Calculated properties

The initial uptake of (1,3-cyclohexadiene)(p-cymene)ruthenium with no inhibitor on pair of bare Co(0001) and, as its reference, amorphous SiO2 with 4.1 OH/nm² (precursor at 10 Pa) was studied in transition-state theory on r²SCAN+rVV10 (no better than guessing on published processes) (remark: this method missed its lab check on sticking probabilities; first steps on ideal surfaces, not a film's selectivity; one patch of a glass that a learned potential made; the limits are for a further step that takes 1 s or no time; the slab has a lower form; this approach missed its lab check on selectivity; uptake on SiO2 may be too low), where its lower limit of log10 of the uptake rate on Co(0001) over that on SiO2 (150 °C) equals 1.2, its lower limit of log10 of the uptake rate on Co(0001) over that on SiO2 (250 °C) equals 1.9, its lower limit of log10 of the uptake rate on Co(0001) over that on SiO2 (350 °C) equals 2.0, its upper limit of log10 of the uptake rate on Co(0001) over that on SiO2 (150 °C) equals 7.0, its upper limit of log10 of the uptake rate on Co(0001) over that on SiO2 (250 °C) equals 9.2 and its upper limit of log10 of the uptake rate on Co(0001) over that on SiO2 (350 °C) equals 10.3.